Calculated properties

Within HSE, ordered Sn₀.₅Ge₀.₅SSe (space group P2₁/m, monoclinic) is found to have a theoretical largest spacing between adjacent energy levels near the Fermi level of 1.140 eV and a theoretical electronic gap between occupied and empty levels of 1.140 eV.